Simulation summary

Ge3 Se4(010) (space group C2/m), thickness t = 5.6 Å by DFT (r2SCAN) → calculated E$_{g}$ 0.3 eV
N1 O1 Ti6 (space group R$\bar{3}$), fluorine at the oxygen position, substituted fraction x = 1/4 by DFT-LDA (remark: doubtful: it includes the strain energy of another functional's geometry) → substitution energy 2.4 eV
Ga1 Mg14 Nb1 (space group P$\bar{6}$m2), neutral oxygen interstitial, 32-atom simulation cell by DFT (PBEsol) → D(E) averaged from about 0.4 eV below to about 0.4 eV above E$_{F}$ 0.443 states/eV per atom
Ag8 P1 (space group I4/mmm), neutral phosphorus self-interstitial, silver-rich, 27 atoms/cell by DFT-LDA (remark: doubtful: it includes the strain energy of another functional's geometry) → formation energy E$_{f}$ -0.8 eV